Computed values

Fe$_6$GaGe in P4/mmm, #123, +3% biaxial strain in the (001) plane
functional: WC
cell volume per atom: 11.8 Å3/atom

YReFe$_4$ in F$\bar{4}$3m, #216
functional: MACE-MPA-0 (machine-learned potential)
cell volume per atom: 14.2 Å3/atom

PbCd$_4$Se$_2$Te$_3$ in I$\bar{4}$m2, #119
functional: PET-OMat-S (machine-learned potential)
cell volume per atom: 35.8 Å3/atom

TaCoRu in P6$_3$/mmc, #194
functional: HSE06
cell volume per atom: 13.4 Å3/atom